Formula & Symmetry & Theory & Result \\
\hline
C$_{18}$H$_{11}$BF$_{5}$NO & P$\bar{1}$ & r2SCAN+rVV10 & B-site V$_{zz}$ -0.119 ×10²¹ V/m²; quadrupole asymmetry parameter for boron 0.75; B quadrupolar coupling constant C$_{Q}$ (absolute value) 0.117 MHz; highest ν$_{NQR}$(B) 0.064 MHz; O-site V$_{zz}$ 13.8 ×10²¹ V/m²; quadrupole asymmetry parameter for oxygen 0.08 \\
Ni$_{3}$Cu & R$\bar{3}$m & r²SCAN & Ni-site V$_{zz}$ -1.13 ×10²¹ V/m²; quadrupole asymmetry parameter for nickel 0.25; Ni quadrupolar coupling constant C$_{Q}$ (absolute value) 4.43 MHz; highest ν$_{NQR}$(Ni) 2.24 MHz; Cu-site V$_{zz}$ -0.17 ×10²¹ V/m²; quadrupole asymmetry parameter for copper 0.00 \\
CdZnAsBr & R3m & r2SCAN+rVV10 & As-site V$_{zz}$ 16.1 ×10²¹ V/m²; quadrupole asymmetry parameter for arsenic 0.00; As quadrupolar coupling constant C$_{Q}$ (absolute value) 121 MHz; highest ν$_{NQR}$(As) 60.6 MHz; Br-site V$_{zz}$ -4.59 ×10²¹ V/m²; quadrupole asymmetry parameter for bromine 0.00 \\
KTiCl$_{4}$ & C2/c & r2SCAN+U+rVV10 & K-site V$_{zz}$ -1.46 ×10²¹ V/m²; quadrupole asymmetry parameter for potassium 0.99; K quadrupolar coupling constant C$_{Q}$ (absolute value) 2.14 MHz; highest ν$_{NQR}$(K) 1.23 MHz; Ti-site V$_{zz}$ 7.59 ×10²¹ V/m²; quadrupole asymmetry parameter for titanium 0.44 \\
Rb₃RuCl₇ & No. 127 & r2SCAN+rVV10 & Ru-site V$_{zz}$ 22.3 ×10²¹ V/m²; quadrupole asymmetry parameter for ruthenium 0.04; Ru quadrupolar coupling constant C$_{Q}$ (absolute value) 248 MHz; highest ν$_{NQR}$(Ru) 74.4 MHz \\
TaNbS4 & P-6m2 & r2SCAN+rVV10 & Ta-site V$_{zz}$ -16.4 ×10²¹ V/m²; quadrupole asymmetry parameter for tantalum 0.00; Ta quadrupolar coupling constant C$_{Q}$ (absolute value) 1254 MHz; highest ν$_{NQR}$(Ta) 269 MHz; Nb-site V$_{zz}$ -7.65 ×10²¹ V/m²; quadrupole asymmetry parameter for niobium 0.00 \\
SrY(BO$_{3}$)$_{2}$ & R$\bar{3}$ & r²SCAN & B-site V$_{zz}$ 2.71 ×10²¹ V/m²; quadrupole asymmetry parameter for boron 0.00; B quadrupolar coupling constant C$_{Q}$ (absolute value) 2.66 MHz; highest ν$_{NQR}$(B) 1.33 MHz; O-site V$_{zz}$ 2.72 ×10²¹ V/m²; quadrupole asymmetry parameter for oxygen 0.79 \\
AlCr$_{3}$VSe$_{8}$ & R3m & r²SCAN & Al-site V$_{zz}$ 0.04 ×10²¹ V/m²; quadrupole asymmetry parameter for aluminum 0.00; Al quadrupolar coupling constant C$_{Q}$ (absolute value) 0.147 MHz; highest ν$_{NQR}$(Al) 0.044 MHz; Cr-site V$_{zz}$ -0.95 ×10²¹ V/m²; quadrupole asymmetry parameter for chromium 0.94 \\
Hf$_{2}$BiAs & R3m & r²SCAN & Bi-site V$_{zz}$ -2.50 ×10²¹ V/m²; quadrupole asymmetry parameter for bismuth 0.00; Bi quadrupolar coupling constant C$_{Q}$ (absolute value) 25.5 MHz; highest ν$_{NQR}$(Bi) 4.25 MHz; As-site V$_{zz}$ 0.62 ×10²¹ V/m²; quadrupole asymmetry parameter for arsenic 0.00 \\
In4GeSb2Te & I-42m & r2SCAN+rVV10 & Te-site V$_{zz}$ -3.84 ×10²¹ V/m²; quadrupole asymmetry parameter for tellurium 0.00 \\
CaAcReO$_{6}$ & P312 & r²SCAN & Ca-site V$_{zz}$ 2.33 ×10²¹ V/m²; quadrupole asymmetry parameter for calcium 0.00; Ca quadrupolar coupling constant C$_{Q}$ (absolute value) 2.30 MHz; highest ν$_{NQR}$(Ca) 0.492 MHz; Ac-site V$_{zz}$ -6.43 ×10²¹ V/m²; quadrupole asymmetry parameter for actinium 0.00 \\
Na3Y3ThTe8 & R-3m & r2SCAN+rVV10 & Th-site V$_{zz}$ 2.51 ×10²¹ V/m²; quadrupole asymmetry parameter for thorium 0.00; Th quadrupolar coupling constant C$_{Q}$ (absolute value) 189 MHz; highest ν$_{NQR}$(Th) 56.6 MHz \\